First-principles data

## ScLiHfSe4 (Imma, #74)
vdW-DF-cx results
calculated E_gap: 0.79 eV

## MgAgCu (P4/nmm, #129)
PET-MAD-S 1.6 (machine-learned potential) results
cell volume per atom: 15.8 Å^3/atom

## L21 TiCo2Al
DFT (LDA) results
net spin moment: 0.20 Bohr magnetons per atom
lab value: saturation moment per atom = 0.177 μB (at 4.2 or 5 K)

## SrCaPd2CuGe3 (P1, #1)
hybrid DFT (HSE06) results
E_form: -0.65 eV atom⁻¹

## (100) PtAl3 surface (Pnma, #62), d_slab = 10.2 Å
AM05 results
DOS within ~0.2 eV of E_F: 0.365 states/eV per atom

## CuO2Br, (11-20) film, about 9 Å thick (on the ordered crystal's own axes)
BLYP results
E_vac − E_F: 5.59 eV

## (010) In2Al3P4Sb surface (Cm, #8), d_slab = 4.1 Å
PET-OMat-S (machine-learned potential) results
E_surf: 0.50 J m⁻²

## La3Cu4P4O2 (I4/mmm, #139), neutral copper antisite on the phosphorus site (4-fold site), relative to the pure elements, supercell of 26 atoms
MACE-MPA-0 (machine-learned potential) results
E_form: 1.72 eV

## (010) Ca2FeReO6 surface (P21/c, #14), d_slab = 5.5 Å
DFT-PBEsol results
net spin moment: 0.30 Bohr magnetons per atom

## Zr2IrP (P-1, #2), substitutional titanium impurity at the zirconium site (next to 3 Ir and 4 P), 1 of 16 replaced
hybrid DFT (HSE06) results
DOS within ~0.4 eV of E_F: 0.487 states/eV per atom

## BaSr3Mg4Ag4 (Amm2, #38)
DFT (r2SCAN) results
DOS within ~0.4 eV of E_F: 0.602 states/eV per atom
enthalpy of mixing ΔH_mix from the I4/mmm end members BaMgAg and SrMgAg: 2.163 meV per atom

## Pd14InSb (P4/mmm, #123), neutral indium antisite on the palladium site (site 4 of 5), relative to the pure elements, supercell of 32 atoms
DFT-PBEsol results
E_form: -1.84 eV